First-principles data

Calculations on the elementary step SiH$_3$Cl* → SiH$_2$Cl* + H* on tetragonal WSi$_2$(112) (Si termination) with N(CH$_3$)$_2$ pre-adsorbed at 4.0 per nm² (1.24 nm² cell) with rev-vdW-DF2 yield a Si–H distance in the transition state, breaking bond of 1.63 Å, an abs(ν$_{imag}$) at the TS, rigid slab of 181 cm⁻¹, a Bader charge on the adsorbate in the transition state (net) of -0.24 e and a zero-point energy correction to the forward activation energy of -0.08 eV.